First-principles data

Task: estimate the DFT-HSE06 result for Nb2S4Se2Ta in P3m1.
Answer: computed VBM–CBM gap 0.00 eV

Q: What does DFT-r2SCAN give for C3MoTi2 in Pnma?
A: The computed VBM–CBM gap is 0.00 eV.

Task: estimate the DFT-HSE06 result for La3C2Br3 in C2221.
Answer: computed VBM–CBM gap 0.00 eV

Q: What does DFT-r2SCAN give for C4SiTi6 in Cmcm?
A: The computed VBM–CBM gap is 0.00 eV.